Calculated properties

- wurtzite GaN (P63mc), Sc on Ga's site next to interstitial H, charge -1, Cs symmetry: HSE06 at r²SCAN's lattice average distance between the defect H atom and 2 neighboring Ga atoms 1.866 Å